Q: What does PET-MAD-S 1.6 (machine-learned potential) give for TiSiC2 (R3m)?
A: The lowest optical-branch frequency at the BZ center (negative for an imaginary mode) is 196.1 1/cm.